[r2SCAN and r2SCAN+rVV10] CsH3PO3F (P21/c): highest longitudinal-optic (LO) polar mode frequency = 2832 cm⁻¹